When the gas-phase reaction SiMe3Cl + NH3 → SiMe2Cl(NH2) + CH4 is calculated with PBE0-D3(BJ) (remark: not checked against measurements; the barrier from the reactants' complex may be much higher), the activation enthalpy at 298 K (one step, from separated reactants) is 212.5 kJ/mol and the activation entropy at 298 K and 1 bar (one step, from separated reactants) is -145 J/(mol K).